DFT results

SiMe3(NHSiMe3) adsorbed on bare monoclinic HfO2(-111), coverage 0.76 per nm², reacted: split into SiC3H9 (on O) and SiC3H10N (on Hf), 1 Si-N bond opened / RPBE-D3//r²SCAN+rVV10 (remark: not checked against measurements; other products may be lower) / reactive adsorption energy from the gas (negative if exothermic): -2.01 eV
amorphous SiO2 surface with 4.1 fluorine atoms per square nanometer, etch step (*O)2SiF2 + HCl(g) → (*O)SiClF2 + *OH (HCl breaking the Si-O back bond), reacting Si: initial d(Si-F) = 1.56, 1.58 Å, d(Si-O) = 1.60, 1.61 Å, 1.61 Å bond broken, 1.45 nm² supercell / r²SCAN+rVV10 (remark: not checked against measurements; one patch of a glass that a learned potential made; one site of one small amorphous model; the surface is metastable, as it has a lower form) / adsorption energy before reaction (negative if bound): -0.28 eV / reaction energy (from the separated reactants to the product): 0.23 eV / reaction energy (from the separated reactants to the product, at the best site found): 0.11 eV
N on O's site in amorphous InGaZnO4 of low density (4.75 g/cm³), at an O site originally bonded to Ga at 1.81 Å, In at 2.05 Å, In at 2.21 Å / HISS (remark: a learned potential made the glass; not checked against measurements, and a related check on crystals missed; a single hole may be bound too weakly; one site in one model; may include the glass's own relaxation) / transition level below conduction band (+1/0): 2.12 eV / transition level below conduction band (0/-1): 0.98 eV / transition level above valence band (+1/0): 1.52 eV / transition level above valence band (0/-1): 2.66 eV
Si in Fd-3m, ordered alloy with C on 1 of 8 Si sites, neutral Si7C cell of symmetry P-43m, in shear on (111) along [11-2], other stresses relaxed / PBEsol / true shear stress (at 21% shear strain): 5.78 GPa / true shear stress (at 24.5% shear strain): 5.68 GPa / true shear stress (at 28% shear strain): 5.20 GPa
Ru(0001) (clean surface), reaction Hf(NO3)4 → HfN4O12* (with its ring open) at a full inhibitor layer of bis(dimethylamino)dimethylsilane (bound by SiMe2(NMe2)2 → SiC6H17N2* + ½ H2; 1.9 per nm²), in-plane cell area 1.57 nm² / r²SCAN+rVV10 (remark: not checked against measurements; the inhibitors move aside, over an unknown barrier) / transition-state energy (relative to the separated reactants): -2.55 eV / activation barrier (from the adsorbed state): 0.27 eV / reaction energy (from the separated reactants to the adsorbed products): -4.00 eV
gaseous SiClBr3⁻, doublet, anion of: tribromochlorosilane / ωB97X-D3(BJ) / Si-Cl distance: 2.101 Å / shortest Si-Br distance (center to ligand): 2.277 Å / longest Si-Br distance (center to ligand): 2.428 Å / smallest Br-Si-Br angle: 99 degrees / largest Br-Si-Br angle: 152 degrees / smallest Br-Si-Cl angle: 98 degrees
Si dangling bond back-bonded to two Si and one O near the interface of the Al2O3/SiO2/Si(001) stack, 0.5 Å above the lower Si(001)/SiO2 interface, in the Si, interface 4 / TASK (remark: one site in one model; the same calculation in HSE06 failed its lab check) / effective correlation energy U (charge 0): 0.99 eV
hydroxylated alpha-Al2O3 (0001) carrying 15.3 × 10¹⁴ bridging OH/cm², band of the bend of CH bonded to two C (mixed with the C-C stretch of CH bonded to two C; the highest in wavenumber of 7 such; one mode per cell) at the reacting site after the step O-H* + Hf(MeCp)2Me(OMe) → O-Hf(MeCp)2(OMe)* + CH4, 1.4 nm² per periodic cell / rev-vdW-DF2 (remark: not checked against measurements; the product may have lower forms) / infrared intensity (per cell, field normal to the surface): 3.8 km/mol
pseudomorphic Ta/Ti(0001) / rev-vdW-DF2 (remark: the same calculation in r2SCAN+rVV10 missed its lab check on wetting; the slab's magnetism may be an artefact; a layer relaxed to another structure in this method) / energy per atom to add monolayer 3 from the unstrained bulk metal: 0.12 eV
one Cu atom on free-standing monolayer 1H-MoS2 with three empty S columns about one ring / RPBE on r²SCAN+rVV10 geometries (remark: not checked against measurements; leaving the opening costs more) / barrier to pass through the sheet from where it lands: 1.71 eV
the reaction CCO* → CO* + C* on Mo(321) / optB88-vdW//rev-vdW-DF2 (remark: the same calculation in rev-vdW-DF2 missed its lab check) / activation barrier from the adsorbed reactant: 0.85 eV
amorphous SiN:H network in which H makes up 20% of the atoms (Si44N62H26 cell), one Ar atom, in one cell's bottleneck window, ringed by 7 silicon and 7 nitrogen atoms, centered 1.72 Å from the nearest atom of the unperturbed matrix, closest approach 2.33 Å between argon and hydrogen / transition-state theory on r²SCAN+rVV10 (remark: not checked against measurements; the glass is a bond-switching model; bonds of the glass change; uncertain by an order of magnitude or more; a real film may be far more permeable) / log10 of the permeability in mol/(m s Pa) (that cell's, dilute gas, 25 °C): -68.6 / log10 of the permeability in mol/(m s Pa) (that cell's, dilute gas, 200 °C): -48.6 / log10 of the permeability in mol/(m s Pa) (that cell's, dilute gas, 400 °C): -38.4